HSE03 run on Ta2PdSi2 (space group Immm) finished: electronic density of states near the Fermi level (within about 0.2 eV) = 0.216 states/eV per atom
r2SCAN run on CaYZn (space group I4mm) finished: heat of formation = -0.2 eV/atom